Calculated properties

| Compound | Symmetry | Case | Method | Remark | Result |
|---|---|---|---|---|---|
| HfZr6N7 | No. 166 | at 3 gigapascals | DFT (r2SCAN) | - | mean atomic volume 11.9 Å³ per atom |
| Ti2SnN | No. 194 | - | r2SCAN-L | - | mean atomic volume 14.6 Å³ per atom |
| Rb2CaCl2I2 | No. 139 | - | DD-r2SCANH | - | theoretical energy band gap 6.72 eV |
| Mg2Co2Ga3 | No. 12 | - | PET-OMat-S (machine-learned potential) | - | mean atomic volume 15.7 Å³ per atom |
| Si4Ge3Sn | No. 38 | at 2 gigapascals | GFN1-xTB (tight binding) | - | mean atomic volume 23.3 Å³ per atom |
| Mg3La3RuPd2 | No. 189 | - | WC | - | density of states N(E) averaged over approximately E_F ± 0.2 eV 0.704 states/eV per atom |
| Na2CoS2 | No. 72 | - | hybrid DFT (HSE06) | doubtful: it relaxed to a cell whose proportions differ from the given one's by over 8% | theoretical energy band gap 2.22 eV |
| CoPd3Pt3 | No. 160 | - | EAM (force field) | without LO-TO splitting | highest Γ-point phonon frequency 252 cm^-1 |
| SiGe | No. 82 | - | hybrid DFT (HSE06) | doubtful | average electron effective mass 0.25 mₑ |
| CrAu5 | No. 12 | uniaxial strain ε = -2% along [001] | BEEF-vdW | - | magnetization M 0.00 μB/atom |
| AgAs2BiSe6 | - | sheet | DFT (LDA) | doubtful | ionization potential (IP) 5.84 eV |
| Ba3As2Si2 | Immm | - | PET-OMat-S (machine-learned potential) | - | formation energy per atom -0.61 eV atom⁻¹ |